crystal & theory & remark & relative energy of the doublet state with respect to the quartet [kJ/mol] \\
\hline
gaseous Ir(CH3O)2F4 & r2SCAN-D4//ωB97X-D3(BJ) & the doublet is spin-contaminated, so the true gap may be twice this; strong spin-orbit coupling is left out & 25.4 \\